When AgPtPS2 in Cmc21 is calculated with r²SCAN, the Ag 4d PDOS per atom integrated over occupied states is 9.8, the barycentre of the filled part of the Ag 4d band referenced to the valence band edge E_v is -3.87 eV, the Pt 5d PDOS per atom integrated over occupied states is 8.5, the barycentre of the filled part of the Pt 5d band referenced to the valence band edge E_v is -4.83 eV, the P 3p PDOS per atom integrated over occupied states is 3.2 and the barycentre of the filled part of the P 3p band referenced to the valence band edge E_v is -5.21 eV.

We ran r²SCAN on Sc2AgAuSn2 in Pm and found that its Sn 5s PDOS per atom integrated over occupied states is 1.5, its band center ε_5s − E_F of occupied Sn states is -7.84 eV, its Sn 5p PDOS per atom integrated over occupied states is 3.4 and its band center ε_5p − E_F of occupied Sn states is -2.74 eV.

We ran r²SCAN on ScTaRu2 in Pmma and found that its Sc 3d PDOS per atom integrated over occupied states is 1.8, its band center ε_3d − E_F of occupied Sc states is -2.49 eV, its Ta 5d PDOS per atom integrated over occupied states is 3.7, its band center ε_5d − E_F of occupied Ta states is -3.55 eV, its Ru 4d PDOS per atom integrated over occupied states is 7.4 and its band center ε_4d − E_F of occupied Ru states is -2.95 eV.

When Sr2InRuO6 in Fm-3m is calculated with r²SCAN, the In 5s PDOS per atom integrated over occupied states is 0.4, the barycentre of the filled part of the In 5s band referenced to the valence band edge E_v is -6.72 eV, the In 5p PDOS per atom integrated over occupied states is 0.7, the barycentre of the filled part of the In 5p band referenced to the valence band edge E_v is -4.42 eV, the Ru 4d PDOS per atom integrated over occupied states is 5.5 and the barycentre of the filled part of the Ru 4d band referenced to the valence band edge E_v is -4.42 eV.